Simulation summary

According to rev-vdW-DF2//r2SCAN+rVV10, the reaction SiCl2(g) + H* → SiHCl2* (insertion in a surface bond) at a surface Ge atom on hydrogen-terminated Ge(001)-2×1 surface (cell cross-section 2.56 nm² parallel to the surface) (remark: not checked against measurements) has an activation barrier relative to the adsorbed state of 0.66 eV, a transition-state energy relative to the separated reactants of 0.03 eV, an energy barrier of the reverse step of 1.89 eV and a ΔE‡_overall, largest rise from any state to a subsequent one of 0.66 eV.
According to RPBE//r2SCAN+rVV10, the etch step (*N)2GeF2 + H2O(g) → (*N)GeF2(OH) + *NH (H2O breaking the Ge-N back bond; once the site has reacted with 1 HF; Ge in place of the reacting Si atom; the site also has a dative bond to *NH2) on β-Si3N4(0001) (NH2: 6.0 nm⁻², NH: 6.0 nm⁻²) (computational cell spanning 1.50 nm² in the surface plane) (remark: r2SCAN+rVV10 missed its lab check on barriers; a higher saddle may lie on the way) has an activation barrier relative to the adsorbed reactants of 1.62 eV, a transition-state energy relative to the separated reactants of 1.37 eV and an Ea (reverse) of 1.15 eV.
At the rev-vdW-DF2//r2SCAN+rVV10 level, the reaction O-Hf(NMe2)3* + H2O → O-Hf(NMe2)2(OH)* + HNMe2 (co-reactant's ligand exchange; following O-H* + Hf(NMe2)4 → O-Hf(NMe2)3* + HNMe2; the grafted Hf is bonded to one O and one OH of the surface) on amorphous InGaZnO4 surface with an OH density of 6.9 nm⁻² (cell cross-section 1.16 nm² parallel to the surface) (remark: r2SCAN+rVV10 missed its lab check on barriers; a barrierless path may exist; a higher saddle may lie on the way; one patch of a glass that a learned potential made; other bonds change too; the saddle covers only a later part of the step) shows an E_act, measured from the start of the reaction coordinate of -0.01 eV, a transition-state energy relative to the separated reactants of -1.07 eV, a backward barrier from the adsorbed products of 0.55 eV and an overall activation energy, largest rise from any state to a later one, with desorption included of 0.74 eV.
At the optB88-vdW//r2SCAN+rVV10 level, the reaction SiH3(NiPr2) → C6H16NSi* + H* (by C-H scission; SiH3(NiPr2) = (diisopropylamino)silane) on bare Mo(110) (1.12 nm² cell) (remark: r2SCAN+rVV10 missed its lab check on barriers) shows an activation energy from the adsorbed state of 0.77 eV and a transition-state energy relative to the separated reactants of -2.02 eV.
At the r2SCAN+rVV10 level, the reaction O-H* + AlMe2Cl → O-AlMeCl* + CH4 (first ligand exchange) on hydroxylated hexagonal La2O3(0001) at a coverage of 10.0 OH per nm² (cell cross-section 1.20 nm² parallel to the surface) (remark: this method missed its lab check on barriers; a higher saddle may lie on the way; a lower path may exist) shows an activation barrier relative to the adsorbed state of 0.91 eV, a transition-state energy relative to the separated reactants of -1.91 eV and a backward barrier from the adsorbed products of 2.02 eV.
At the ωB97M-V//r2SCAN+rVV10 level, the ligand transfer F* + AlCl2(CH3) → Cl* + AlFCl(CH3), which hands Cl to a top Hf atom (originally bonded to 5 F and 1 O) on amorphous HfO2 with 6.7 F per nm² (1.19 nm² cell) (remark: r2SCAN+rVV10 missed its lab check on barriers; a higher saddle may lie on the way; one patch of a glass that a learned potential made; the surface is metastable, as it has a lower form) shows an activation barrier relative to the adsorbed state of 0.51 eV, a transition-state energy relative to the separated reactants of -1.67 eV, a backward barrier from the adsorbed product state of 0.32 eV and an overall energy barrier, desorption included (largest energy rise from any state to any later state) of 2.16 eV.
According to rev-vdW-DF2//r2SCAN+rVV10, the reaction GeH2* → GeH* + H* (decomposition of an adsorbed fragment; the group's H moves to a surface Si atom that is two bonds from its site) bridging the two atoms of one dimer (Si and Si) on otherwise clean Si(001)-2×1 (2.36 nm² cell) (remark: r2SCAN+rVV10 missed its lab check on barriers; the path was followed in a higher electronic state) has an E_act of 0.69 eV and an energy barrier of the reverse step of 1.02 eV.
At the HSE06-D3(BJ)//r2SCAN+rVV10 with a CCSD(T) cluster correction level, the etch step (*O)2SiF2 + FNO(g) → (*O)SiF3 + *ONO (FNO breaking the Si-O back bond) on a-SiO2 (4.1 F/nm²) (central Si with r(Si–F) = 1.56, 1.58 Å and r(Si–O) = 1.60, 1.61 Å before reaction, scissile bond 1.61 Å, A_cell = 1.45 nm²) (remark: r2SCAN+rVV10 missed its lab check on barriers; a lower path may exist; one patch of a glass that a learned potential made; one site of one small amorphous model; the surface is metastable, as it has a lower form) shows an activation barrier relative to the adsorbed reactants of 0.40 eV, a transition-state energy relative to the separated reactants of 0.13 eV, an Ea (reverse) of 0.26 eV and an effective activation energy Ea,eff (greatest rise from any state to any later state) of 0.40 eV.
At the optB88-vdW//r2SCAN+rVV10 level, the reaction O-H* + HfCp(NMe2)3 → O-Hf(NMe2)3* + CpH (HfCp(NMe2)3 = (cyclopentadienyl)tris(dimethylamido)hafnium) on monoclinic ZrO2(-111), hydroxylated (4.5 bridging OH per nm²) (cell footprint 1.33 nm²) (remark: r2SCAN+rVV10 missed its lab check on barriers; a lower, reacted state exists; includes a rearrangement of the surface; other bonds change too) shows an activation energy from the adsorbed state of 0.55 eV.
According to HSE06-D3(BJ)//r2SCAN+rVV10, the reaction Hf(NMe2)4 → Hf(NMe2)3* + NMe2* (Hf(NMe2)4 = tetrakis(dimethylamido)hafnium) at a full inhibitor layer of ethanol (bound by EtOH + OH* → C2H5O* + H2O; 3.4 per nm²), less one molecule per cell, on amorphous MoO3, OH coverage 4.1 nm⁻² (native MoOx model) (cell footprint 1.46 nm²) (remark: not checked against measurements; a structure isn't fully relaxed; from a constrained structure, not a true saddle; one patch of a glass that a learned potential made) has an activation energy from the adsorbed state of 0.77 eV.
At the PBE0-D3(BJ) on r2SCAN+rVV10 geometries level, the reaction B-N + HF → B-F + H-N of one molecule with one B-N bond in amorphous sp²-bonded BN (at one 1.46 Å bond picked for a low transition state, with the attacked B bonded to 3 N, and the leaving N to 3 B at angles of 95° and 139° to the bond) (remark: barely checked against measurements; the glass is a bond-switching model; probably about 0.2 eV too low, to judge by coupled cluster on molecules; the highest of 2 saddles; next to no barrier is left with zero-point energy) shows a ΔE‡ relative to the molecule's lowest minimum beside the bond of 0.06 eV.
At the optB88-vdW//r2SCAN+rVV10 level, the reaction Mo(MeCp)(CO)2(NO) → Mo(MeCp)(CO)(NO)* + CO* (Mo(MeCp)(CO)2(NO) = dicarbonyl(methylcyclopentadienyl)(nitrosyl)molybdenum) on clean tungsten (110) surface (cell footprint 1.13 nm²) (remark: r2SCAN+rVV10 missed its lab check on barriers; the adsorbed molecule has a nearly broken bond) shows an activation energy from the adsorbed state of 0.43 eV.